DFT results

According to r2SCAN meta-GGA, Sc4AuGa3 intermetallic (Pmm2) has an a-axis lattice constant of 3.626 Å, a lattice parameter b of 4.154 Å and a unit-cell edge length c of 10.49 Å. According to r2SCAN meta-GGA, a neutral Mn-site vacancy in Nb2Mn3Ge (niobium manganese germanide) (R-3m) (supercell size: 24 atoms, reference: pure elements) has a defect formation enthalpy ΔH_f of 2.12 eV. At the r2SCAN meta-GGA level, the (010) surface of In2AlAs3 (indium aluminum arsenide) (Imm2) (6.3 Å thin film) shows an electron affinity of 4.40 eV. According to HSE12s, Cd at the Au position in NbAu2 intermetallic (P6/mmm) (substituted fraction x = 1/18) has a mean density of states in a window of roughly ±0.4 eV centred on E_F of 0.306 states/eV per atom. At the DFT (PBEsol) level, Hf3ZrPt4Pd8 intermetallic (I4/mmm) shows a mean density of states in a window of roughly ±0.4 eV centred on E_F of 0.388 states/eV per atom and an excess enthalpy over a mechanical mixture of P4/mmm HfPtPd2 and P4/mmm ZrPtPd2 of 0.803 meV/atom. According to HSE06 hybrid DFT, the (100) surface of TaNiP (tantalum nickel phosphide) (Pnma) (6.0 Å thin film) (remark: doubtful: it includes the strain energy of another functional's geometry) has a γ_surf of 2.70 J m⁻². According to MS-B86bl, Ta3RuSe8 (tantalum ruthenium selenide) (Cm) has a mean density of states in a window of roughly ±0.4 eV centred on E_F of 0.423 states/eV per atom. At the SOGGA level, Zr2Ni7 (C2/m) shows a mean density of states in a window of roughly ±0.2 eV centred on E_F of 0.876 states/eV per atom. According to r²SCAN+SOC, the (010) surface of La3SnSb2 (Immm) (9.7 Å film) has a workfunction of 3.99 eV. According to optPBE-vdW, LaZn2GeC (Cmcm) has an average volume per atom of 18.2 A^3/atom. According to DFT (PBEsol), HfAlC2 (hafnium aluminum carbide) (P4/mmm) has a bulk modulus K of 207 GPa. According to r2SCAN meta-GGA, the (010) surface of CaAg2GeF8 (Cmmm) (11.4 Å thin film) has a theoretical smallest direct gap of 2.330 eV. According to r2SCAN meta-GGA, the (101) surface of Y5Au4Al intermetallic (P4/mmm) (10.5 Å thin film) has a mean density of states in a window of roughly ±0.2 eV centred on E_F of 0.720 states/eV per atom. Measurements on BiOBr (P4/nmm) find an ionisation energy of 5.94 eV (as-prepared powder, UPS). At the r²SCAN+D3(BJ) level, a sheet of tetragonal BiOBr (P4/nmm) (2 layers) shows an ionisation energy of 7.44 eV. According to DFT-LDA, neutral H in an interstitial position in MnCl2Br2 (P-1) (supercell size: 30 atoms, reference: pure elements) (remark: doubtful: it includes the strain energy of another functional's geometry) has a defect formation enthalpy ΔH_f of -0.68 eV. According to MACE-MPA-0 (machine-learned potential), Ca8PdAu5Zn2 intermetallic (Fmm2) has an average volume per atom of 25.7 A^3/atom. At the r²SCAN+rVV10 level, N at the O position in anti-CdI2-type dititanium oxide (x_N = 25%) (remark: doubtful: the average over energy may be far from the value at the Fermi level itself, and can even change the other way) shows a mean density of states in a window of roughly ±0.4 eV centred on E_F of 0.395 states/eV per atom. According to DFT (PBEsol), Cu8Al intermetallic (I4/mmm) has a formation enthalpy of -0.09 eV per atom. At the r2SCAN meta-GGA level, Ru4PdSi5 (P4/mmm) shows an average volume per atom of 12.7 A^3/atom. At the revTPSS level, Ca3TlN (calcium thallium nitride) (Pm-3m) shows a mean density of states in a window of roughly ±0.4 eV centred on E_F of 0.670 states/eV per atom. According to HSE06+D3(BJ), Sn2PtS5Se (Cm) has a theoretical smallest direct gap of 2.020 eV and a reciprocal of the direction-averaged inverse hole effective mass of 1.089 mₑ. According to r2SCAN meta-GGA, Sb on a lattice site in hexagonal close-packed ruthenium (substituted fraction x = 1/36) has a mean density of states in a window of roughly ±0.4 eV centred on E_F of 0.821 states/eV per atom. According to HSE06 hybrid DFT, Sb substituting for Te (4-fold site) in Ca2NiTe4O10Cl2 (P-1) (1 in 8) has a ΔE_sub of 0.69 eV. According to PET-OMat-S (machine-learned potential), a neutral Y-site vacancy in Y2Ge3 (yttrium germanide) (Immm) (25-atom supercell, Y-rich conditions) has a defect formation enthalpy ΔH_f of 3.82 eV.